Task: estimate the DFT (PBEsol) result for the (10-10) surface of Mg4Au3In (R-3m) (5.4 Å film) (remark: doubtful: the cells may differ in a second way, such as a distortion that only some of them made, so their differences needn't come from the stated change).
Answer: surface energy per unit area 0.84 J/m2

Q: What does vdW-DF-C09 give for the (100) surface plane of strontium calcium niobium oxide (SrCaNb<sub>2</sub>O<sub>6</sub>) (I-42m) (d<sub>slab</sub> = 11.2 Å) (remark: doubtful: it includes the strain energy of another functional's geometry)?
A: The surface energy per unit area is 1.61 J/m2.

Q: What does DFT (PBEsol) give for the (10-10) surface of Ta4W2Mo3 (P-3m1) (15.6 Å film)?
A: The surface energy per unit area is 3.49 J/m2.

Q: What does SevenNet-0 (machine-learned potential) give for the (11-20) surface plane of cadmium gallium hafnium oxide (CdGa<sub>2</sub>HfO<sub>6</sub>) (P-3m1) (d<sub>slab</sub> = 3.4 Å)?
A: The surface energy per unit area is 0.47 J/m2.